DFT results

## Mn3Rh4Sb (space group I4/mmm)
DFT (r2SCAN) results
real part of the relative permittivity at 633 nm: 3.2
imaginary part of the dielectric function at 633 nm: 20

## La4Sb2PSe (space group P2/m)
r2SCAN+rVV10 results
real part of the relative permittivity at 633 nm: 8.1
imaginary part of the dielectric function at 633 nm: 7.5

## trigonal AsP (space group P-3m1, #164)
r2SCAN+rVV10 results
real part of the relative permittivity at 633 nm: 15
imaginary part of the dielectric function at 633 nm: 3.0

## tetragonal Bi2CuLa (space group P4/nmm, #129)
r2SCAN+rVV10 results
real part of the relative permittivity at 633 nm: 7.5
imaginary part of the dielectric function at 633 nm: 18